Simulation summary

When an O atom (in C7H6O; bonded to C, and to Si of the surface) of reacted benzaldehyde (inserted into a surface Si-O bond) on dehydrated a-SiO2 (strained, exposed Si sites, 1.4 free OH nm⁻²) (0.69 nm⁻² coverage) is calculated with PBEsol ΔSCF on r2SCAN+rVV10 geometries (remark: its lab check passed, but had no case like this; one small patch, and a learned potential made the glass; the surface is metastable, as it has a lower form; other products may be lower), the O 1s binding energy (referenced to the vacuum level of the adsorbate-free surface, calibrated to one measured line) is 538.04 eV and the O 1s relative binding energy (substrate line set to zero) is -0.13 eV.

When a surface O atom (bonded to H and Hf, and to Ga of the adsorbate; donating an H bond to O; 1.3 Å below the adsorbate-free surface's top heavy atom) beside intact adsorbed GaMe3 on a-HfO2 with OH coverage of 6.7 nm⁻² (0.84 nm⁻² coverage) is calculated with PBEsol ΔSCF on r2SCAN+rVV10 geometries (remark: its lab check passed, but had no case like this; one small patch, and a learned potential made the glass), the O 1s binding energy (referenced to the vacuum level of the adsorbate-free surface, calibrated to one measured line) is 535.57 eV and the O 1s relative binding energy (substrate line set to zero) is 1.06 eV.

When an O atom (bonded to 2 Si at 1.61 to 1.63 Å with an angle of 146°; 5.3 Å into the amorphous SiO2 from the electrode's outer plane) in a stack of amorphous SiO2 between TaN(001) electrodes with 4.0 more O per nm² is calculated with PBEsol ΔSCF on r2SCAN geometries (remark: atoms' shifts narrowly missed their lab check; one small model of the interface; the oxide's binding energies are probably too high), the O 1s binding energy relative to the Fermi level, calibrated to one measured line is 532.71 eV.

We ran r2SCAN ΔSCF on r2SCAN+rVV10 geometries on a surface O atom (bonded to H and 2 Al, and to Hf of the adsorbate; donating 2 H bonds to O; level with the adsorbate-free surface's top heavy atom; one of 3 alike) beside intact adsorbed Hf(OMe)4 on hydroxylated α-Al2O3(0001) slab carrying 15.3 bridging OH groups per square nanometer of surface (0.73 nm⁻² coverage) (remark: its lab check passed, but had no case like this) and found that its O 1s binding energy (referenced to the vacuum level of the adsorbate-free surface, calibrated to one measured line) is 535.78 eV, its O 1s relative binding energy (substrate line set to zero) is 1.54 eV, its O 1s core-level shift excluding final-state screening, relative to the same line of the substrate is 1.03 eV and its final-state term of ΔEB(O 1s) relative to the substrate peak is 0.51 eV.

We ran RPBE ΔSCF on r2SCAN+rVV10 geometries on a surface O atom (bonded to H and 3 Mo; 0.2 Å above the adsorbate-free surface's top heavy atom) beside reacted hexafluoroacetylacetone (enol) (split into C5HF6O2 (on Mo) and H (on O)) on Mo(110) with half a monolayer of O adsorbed at three-fold hollows in a (2×1) pattern (0.89 nm⁻² coverage) (remark: its lab check passed, but had no case like this; other products may be lower) and found that its O 1s binding energy (referenced to the Fermi level, calibrated to one measured line) is 532.30 eV.

When an O atom (in C10H9Co2O4; bonded to C, and to Ru of the surface) of reacted dicobalt hexacarbonyl tert-butylacetylene (split into C10H9Co2O4 (on Al and Ru), 2 × CO (on Ru) and H (on Ru)) on clean RuAl(110) (1.00 nm⁻² coverage) is calculated with PBEsol ΔSCF on r2SCAN+rVV10 geometries (remark: its lab check passed, but had no case like this; other products may be lower), the O 1s binding energy (referenced to the Fermi level, calibrated to one measured line) is 531.10 eV.

We ran r2SCAN ΔSCF on r2SCAN+rVV10 geometries on a surface O atom (bonded to H and Zn, and to Zn of the adsorbate; accepting an H bond from O; 0.6 Å above the adsorbate-free surface's top heavy atom) beside the adsorbed product of the step O-ZnEt* + O3 → O-Zn(CH2CH2-OOOH)* (earlier: ZnEt2 binds at O-H and loses Et as C2H6) on hydroxylated wurtzite ZnO(0001), with 5.6 bridging OH per nm² (coverage 0.92 per nm²) (remark: its lab check passed, but had no case like this; the slab has an unscreened polarization field; the slab's own field lowers the top's lines by roughly 0.2 eV against the substrate's; the product may have lower forms) and found that its O 1s binding energy (referenced to the vacuum level of the adsorbate-free surface, calibrated to one measured line) is 534.89 eV, its O 1s relative binding energy (substrate line set to zero) is 1.61 eV and its O 1s core-level shift excluding final-state screening, relative to the same line of the substrate is 0.53 eV.

When a surface O atom (bonded to Ga, and to Si of the adsorbate; 0.1 Å below the adsorbate-free surface's top heavy atom) beside the adsorbed product of the step O-H* + SiMe3(NMe2) → O-SiMe3* + HNMe2 on GaAs(110) surface with every topmost Ga capped by one OH and every topmost As by one H (0.74 nm⁻² coverage) is calculated with r2SCAN ΔSCF on r2SCAN+rVV10 geometries (remark: its lab check passed, but had no case like this; the surface is metastable, as it has a lower form; the product may have lower forms), the O 1s binding energy (referenced to the vacuum level of the adsorbate-free surface, calibrated to one measured line) is 534.96 eV.

When a surface O atom (bonded to 2 Ru, and to Si of the adsorbate; 0.5 Å above the adsorbate-free surface's top heavy atom) beside reacted Si2Cl6 (split into Cl4Si2 (on O and Ru) and 2 × Cl (on Ru)) on Ru(0001), with a quarter layer of O in hcp hollows (2×2) (coverage 0.99 per nm²) is calculated with r2SCAN ΔSCF on r2SCAN+rVV10 geometries (remark: its lab check passed, but had no case like this; other products may be lower), the O 1s binding energy (referenced to the Fermi level, calibrated to one measured line) is 530.54 eV.

We ran PBEsol ΔSCF on r2SCAN+rVV10 geometries on an O atom (bonded to C and Ta; one of 5 alike) of gaseous pentamethoxotantalum (Ta(OMe)5) (molecule in vacuo) (remark: its lab check passed, but lacked some of these elements) and found that its O 1s XPS binding energy on the vacuum scale with single-line experimental calibration is 537.10 eV and its O 1s core-level shift with respect to O bound to 2 H atoms in gaseous H2O is -2.80 eV.

We ran PBEsol ΔSCF on r2SCAN+rVV10 geometries on an O atom (bonded to H and C, and to Mg of the surface; donating an H bond to O) of intact adsorbed MeOH on clean MgO(100) (0.71 nm⁻² coverage) and found that its O 1s binding energy (referenced to the vacuum level of the adsorbate-free surface, calibrated to one measured line) is 537.50 eV and its O 1s relative binding energy (substrate line set to zero) is 3.46 eV.

When an O atom (in H2O, which has no bond to the surface; bonded to 2 H) of reacted H2O2 (split into H2O (with no bond to the surface) and O (on Si)) on Si(111), with one CH3 on each top Si atom (coverage 0.87 per nm²) is calculated with r2SCAN ΔSCF on r2SCAN+rVV10 geometries (remark: other products may be lower; less sure, as electrons probably drifted into a level that the hole pulls down), the O 1s binding energy (referenced to the vacuum level of the adsorbate-free surface, calibrated to one measured line) is 537.98 eV.

When a surface O atom (bonded to 3 Sn, and to Mo of the adsorbate; 1.5 Å below the adsorbate-free surface's top heavy atom) beside the adsorbed product of the step MoO2Cl2 → MoO2Cl* + Cl* on bare rutile SnO2(110) (coverage 0.78 per nm²) is calculated with r2SCAN ΔSCF on r2SCAN+rVV10 geometries (remark: its lab check passed, but had no case like this; the product may have lower forms), the O 1s binding energy (referenced to the vacuum level of the adsorbate-free surface, calibrated to one measured line) is 537.18 eV, the O 1s relative binding energy (substrate line set to zero) is 0.24 eV, the O 1s core-level shift excluding final-state screening, relative to the same line of the substrate is 0.23 eV and the final-state term of ΔEB(O 1s) relative to the substrate peak is 0.01 eV.